{"formula": "SnS-type SiGeSeTe monolayer with an upper Si–Te sublayer and a lower Ge–Se sublayer", "case": "whole-cell coherent switching, frozen lattice", "xc": "r2SCAN+rVV10", "remark": "not checked against measurements; the gap closes away from the polar form, so it's sensitive to the k-mesh", "FE switching barrier height [meV per 4-atom cell]": 186.27}